Calculated properties

PdHf₂Te₂ in I4/mmm; GGA-PBEsol; energy of formation -0.63 eV/atom
Fe2Au3B in P21/m; r²SCAN; energy of formation -0.01 eV/atom
LiAlSn₂F₁₂ in R3̄; r²SCAN; energy of formation -3.04 eV/atom
Rh₂SnAs in P2₁/c; r2SCAN+rVV10; energy of formation -0.60 eV/atom
Na₈La₁₀N₂S₁₇ in Cm; r²SCAN; energy of formation -2.08 eV/atom
CoCuAl₂ in Fm3̄m; r²SCAN; energy of formation -0.34 eV/atom
PtReN₂ in P6₃/mmc; GGA-PBEsol; energy of formation -0.26 eV/atom
Mg₄Co₇Ge in P3̄m1; r²SCAN; energy of formation -0.04 eV/atom
Sn₇O₈ in P2₁/c; r²SCAN; energy of formation -1.45 eV/atom
CrRhO₃ in R3c; HSE06; energy of formation -1.62 eV/atom
Th₃PaC₄ in P4/mmm; r2SCAN+rVV10; energy of formation -0.46 eV/atom
Mg₃₀HgZnSe₃₂ in Pm3̄m; r2SCAN+rVV10; energy of formation -1.39 eV/atom